When Ir diffusing along the (10-12)[1-210] STGB of hcp Ru is calculated with DFT-PBEsol (remark: the same calculation in r2SCAN missed its lab check), the energy of the substitutional Ir above the most stable state of Ir there is 0.00 eV and the energy of the pair of substitutional Ir and a vacancy on Ru sites above the most stable state of Ir there is 1.63 eV.